According to LDA, Pca2₁ HfO$_2$ with Mg on 6.25% and Nb on 12.5% of the cation sites (stress-free, one quasi-random Hf26Nb4Mg2O64 cell, uniform polarization reversal with the polar and spacer layers swapping roles) (remark: not checked against measurements) has an energy of the reversed state relative to the start, with the dopants left in place of 2.2 meV per formula unit and a spontaneous polarization (half the charge switched along c) of 56.7 μC/cm².

At the PBEsol level, cation–anion codoped Pca2₁ ZrO$_2$ (Sc on 6.25% of cation sites, H on 3.12% of anion sites) (stress-free, one quasi-random Zr30Sc2O62H2 cell, uniform polarization reversal with the polar and spacer layers swapping roles) (remark: not checked against measurements) shows an energy of the reversed state relative to the start, with the dopants left in place of 18.9 meV per formula unit and a spontaneous polarization (half the charge switched along c) of 52.8 μC/cm².